Calculated properties

compound, space group, case, method, result, expt.
rucklidgeite (Bi₂PbTe₄), -, "isolated sheet, 1 layer", rev-vdW-DF2, ionization potential 5.58 eV, -
tetragonal MoGeSi, I4mm, "(100) face, 8.2 Å film", optB88-vdW, density of states within about 0.2 eV of the Fermi level 0.660 states/eV per atom, -
tetragonal CoFeTi₂, P4/mmm, -, PBEsol, theoretical band gap 0.00 eV, -
L10 FeNi, P4/mmm, "(110) face, 10.7 Å film", PBE, mean distance to the nearest neighbour 2.490 Å; distance between the film's outermost nuclei 8.873 Å; shortest distance between two atoms 2.468 Å, -
w-BN, P6₃mc, -, PBE, theoretical band gap 5.22 eV, BN (phase not stated): band gap 5.9 eV (298 K)
TaMoSe4, Cm, "sheet, 1 layer", r²SCAN+D3(BJ), density of states within about 0.2 eV of the Fermi level 0.511 states/eV per atom, -
beta-GaLiO₂, -, "(100) face, 8.1 Å film", PW91, electron affinity 3.73 eV, -
orthorhombic In₂Te₅, Cmc2₁, "isolated sheet, 2 layers", PBE+D3(BJ), ionization potential 4.94 eV, -